| Compound | System | Theory | Formation energy from the elements [eV per atom] |
|---|---|---|---|
| BiAsSeTe₂ | nanosheet | WC | -0.1 |